When F_O in low-density a-InGaZnO$_4$ (5.53 g/cm³) (O site with Ga–O = 1.90 Å, Zn–O = 2.02, 2.12 Å and In–O = 2.11 Å before defect formation) is calculated with HISS (remark: a learned potential made the glass; not checked against measurements; one site in one model; one of its charges may have a lower form; the ion has left its site, so it's more like an interstitial near a neutral vacancy; it settled at another place or with other bonds; includes a lasting rearrangement of the glass), the transition level below conduction band (+1/-1) is -0.28 eV.

When substitutional point defect Ru_N in an unsupported h-BN monolayer is calculated with hybrid DFT (HSE06) (remark: the conduction band edge is a weakly bound state; such values missed their lab check), the transition level below conduction band (+1/0) is 4.84 eV and the transition level below conduction band (0/-1) is 1.81 eV.

When O_i defect in amorphous In-Ga-Zn oxide, cation ratio In:Ga:Zn = 5:1:3 (site hosting a peroxide anion at net defect charge 0, cation–O distances 2.03 Å (Zn), 2.18 and 2.65 Å (both In) for one atom, 2.10 and 2.16 Å (both In) for the other) is calculated with hybrid DFT (HSE06) (remark: a learned potential made the glass; not checked against measurements, and a related check on crystals missed; a single hole may be bound too weakly; one site in one model), the transition level below conduction band (0/-1) is 0.53 eV.

We ran hybrid DFT (HSE06) on a-In-Mg-O (In:Mg = 5:1) containing an H_i defect (averaged across sites) (remark: a learned potential made the glass; not checked against measurements; the RPA puts such levels lower in energy) and found that its transition level below conduction band (+1/-1, counting only the hydride at -1) is -1.30 eV.

When Al on Mo's site in 2H-MoS2 (P63/mmc) is calculated with DD-RSH-CAM (remark: a lower state may be missing; this method missed its lab check), the transition level below conduction band (-1/-2) is 0.49 eV.

We ran DFT (r2SCAN) on amorphous In-Ga-O (In:Ga = 1:5) containing one interstitial O$_2$ molecule (void-adjacent site where it sits as triplet O$_2$ in charge state 0, neither O bonded to a metal) (remark: a learned potential made the glass; not checked against measurements, and a related check on crystals missed; one site in one model) and found that its transition level below conduction band (0/-2) is 0.73 eV, its transition level below conduction band (0/-1) is 0.95 eV and its transition level below conduction band (-1/-2) is 0.51 eV.

When a-Ga-Zn-O (Ga:Zn = 1:2) containing an O_i defect (at a site where it rests at charge 0 as a peroxide ion, with O bonded to Ga at 1.97 Å, Zn at 2.29 Å, and O bonded to Zn at 2.05 Å, Ga at 2.11 Å, Zn at 2.21 Å) is calculated with HISS (remark: a learned potential made the glass; not checked against measurements, and a related check on crystals missed; one site in one model), the transition level below conduction band (0/-2) is 1.60 eV and the transition level above valence band (0/-2) is 2.10 eV.

We ran HISS on interstitial H in amorphous In2O3 (in cells of 150 atoms) (150-atom sample no. 2) (remark: a learned potential made the glass; not checked against measurements) and found that its transition level below conduction band (+1/-1, between each charge's most stable site, counting only the hydride at -1) is -1.13 eV and its transition level below conduction band (+1/-1, between each charge's most stable site) is -1.05 eV.

When interstitial H in amorphous In-Si-Zn oxide (In:Si:Zn = 3:1:2) (145-atom sample no. 3) is calculated with DFT (r2SCAN) (remark: a learned potential made the glass; not checked against measurements; the RPA puts such levels lower in energy; the trap may ionise in a larger cell), the transition level below conduction band (+1/-1, between each charge's most stable site) is -0.54 eV.

We ran DFT (r2SCAN) on a-In-W-O (In:W = 5:1) containing an H_i defect (sample #4, 165 atoms) (remark: a learned potential made the glass; not checked against measurements; the RPA puts such levels lower in energy) and found that its transition level below conduction band (+1/-1, between each charge's most stable site, counting only the hydride at -1) is -0.91 eV and its transition level below conduction band (+1/-1, between each charge's most stable site) is -0.35 eV.

When a-InGaZnO (In:Ga:Zn = 1:1:2) with one O atom replaced by F (threefold O site in the pristine host, with Ga at 1.82 Å and Zn at 1.96 and 1.97 Å) is calculated with DD-PBE0 (remark: a learned potential made the glass; not checked against measurements; one site in one model; includes a lasting rearrangement of the glass), the transition level below conduction band (+1/-1) is -0.52 eV.

We ran hybrid DFT (HSE06) on V_O in a-In-Zn-O (In:Zn = 2:1) (avg. of 6 O sites, NN = 3 In) (remark: a learned potential made the glass; not checked against measurements; the RPA puts such levels lower in energy; some of its traps are shallow in r2SCAN, and may ionise in a larger cell; leaves out sites that trap nothing; at some sites another trap is over 1 eV lower) and found that its transition level below conduction band (+2/0, after any downhill hop at each charge) is -0.56 eV.

When La$_{\mathrm{Li}}$ in ferroelectric LiNbO$_3$ is calculated with hybrid DFT (HSE06) (remark: less sure for a partly filled d or f shell; the host's gap is unsure), the transition level below conduction band (+2/+1) is 0.78 eV.

When O_i defect in amorphous In-Ga-Zn oxide, cation ratio In:Ga:Zn = 2:1:3 (at a site where it rests at charge 0 as a peroxide ion, with O bonded to Zn at 2.01 Å, Ga at 2.13 Å, Zn at 2.39 Å, and O bonded to Zn at 1.98 Å, Zn at 2.09 Å, In at 2.50 Å) is calculated with DFT (r2SCAN) (remark: a learned potential made the glass; not checked against measurements, and a related check on crystals missed; a single hole may be bound too weakly; one site in one model), the transition level below conduction band (0/-1) is 0.10 eV and the transition level above valence band (0/-1) is 0.91 eV.

We ran hybrid DFT (HSE06) on V_O in a-In-Y-O (In:Y = 5:1) (averaged across sites) (remark: a learned potential made the glass; not checked against measurements; the RPA puts such levels lower in energy; some of its traps are shallow in r2SCAN, and may ionise in a larger cell; leaves out sites that trap nothing; at some sites another trap is over 1 eV lower) and found that its transition level below conduction band (+2/0) is -0.39 eV, its transition level below conduction band (+2/0, after any downhill hop at each charge) is -0.50 eV and its transition level below conduction band (+2/0, with both charges kept at one site) is -0.06 eV.

We ran HSE06 (relaxed in HSE06) on H_i defect in amorphous In-Al-Zn oxide, cation ratio In:Al:Zn = 3:1:2 (averaged across sites) (remark: a learned potential made the glass; not checked against measurements; the RPA puts such levels lower in energy; some of its traps are shallow in r2SCAN, and may ionise in a larger cell) and found that its transition level below conduction band (+1/-1) is -0.57 eV and its transition level below conduction band (+1/-1, after any downhill hop at each charge) is -0.58 eV.

When H_i defect in amorphous In-Ga-Mg oxide, cation ratio In:Ga:Mg = 1:1:1 (averaged across sites) is calculated with hybrid DFT (HSE06) (remark: a learned potential made the glass; not checked against measurements; the RPA puts such levels lower in energy; some of its traps are shallow in r2SCAN, and may ionise in a larger cell), the transition level below conduction band (+1/-1) is -0.27 eV and the transition level below conduction band (+1/-1, after any downhill hop at each charge) is -0.31 eV.

When oxygen vacancy (V_O) in amorphous indium gallium zinc oxide with In:Ga:Zn = 1:4:1 (mean for 3 oxygen sites, each surrounded by 1 In, 1 Ga and 1 Zn) is calculated with hybrid DFT (HSE06) (remark: a learned potential made the glass; not checked against measurements; the RPA puts such levels lower in energy; some of its traps are shallow in r2SCAN, and may ionise in a larger cell), the transition level below conduction band (+2/0, after any downhill hop at each charge) is 0.17 eV.

When Si$_{\mathrm{O}}$ in m-ZrO$_2$ (4e site, 3 Zr + 1 O neighbors, mean distance 2.21 Å) is calculated with hybrid DFT (HSE06) (remark: a charge may not be stable; the host's gap may be too narrow), the transition level below conduction band (-2/-3) is 0.15 eV and the transition level below conduction band (-3/-4) is 0.11 eV.

When a-In-Hf-O (In:Hf = 5:1) containing an H_i defect (sample #6, 155 atoms) is calculated with HSE06 (relaxed in HSE06) (remark: a learned potential made the glass; not checked against measurements; the RPA puts such levels lower in energy), the transition level below conduction band (+1/-1, between each charge's most stable site, counting only the hydride at -1) is -1.09 eV and the transition level below conduction band (+1/-1, between each charge's most stable site) is -0.72 eV.

We ran hybrid DFT (HSE06) on V_O in a-Sn-Zn-O (Sn:Zn = 1:1) (average over 12 sites, each O site surrounded by 2 Sn + 1 Zn) (remark: a learned potential made the glass; not checked against measurements; the RPA puts such levels lower in energy; some of its traps are shallow in r2SCAN, and may ionise in a larger cell) and found that its transition level below conduction band (+2/0) is 0.21 eV and its transition level below conduction band (+2/0, with both charges kept at one site) is 0.25 eV.

When a-Sn-Zn-O (Sn:Zn = 2:1) containing an H_i defect (averaged across sites) is calculated with DFT (r2SCAN) (remark: a learned potential made the glass; not checked against measurements; the RPA puts such levels lower in energy), the transition level below conduction band (+1/-1, counting only the hydride at -1) is -1.35 eV.

When a-In-Ge-O (In:Ge = 5:1) containing an H_i defect (sample #1, 155 atoms) is calculated with HISS (remark: a learned potential made the glass; not checked against measurements), the transition level below conduction band (+1/-1, between each charge's most stable site, counting only the hydride at -1) is -0.77 eV and the transition level below conduction band (+1/-1, between each charge's most stable site) is -0.48 eV.

We ran HSE06 (relaxed in HSE06) on interstitial H in amorphous Sn-Zn oxide (Sn:Zn = 1:2) (mean over samples) (remark: a learned potential made the glass; not checked against measurements; the RPA puts such levels lower in energy; some of its traps are shallow in r2SCAN, and may ionise in a larger cell) and found that its transition level below conduction band (+1/-1, between each charge's most stable site) is -0.34 eV.